Simulation summary

Hf2ZnIn(110) slab in P4/mmm, 10.7 Å thick layer; MS-PBEl; electron work function 3.89 eV